First-principles data

Ti₂Nb₂SeS [Imma] was studied in optB88-vdW, where its volume equals 18.3 Å³/atom.
the lead magnesium tin telluride Pb₂MgSnTe₄ [R3m] (ε_biax = -2% in the (112̄0) plane) was studied in DFT (PBEsol), where its energy relative to the unstrained cell equals 6.741 meV/atom and its mean in-plane stress, positive in tension equals -1.797 GPa.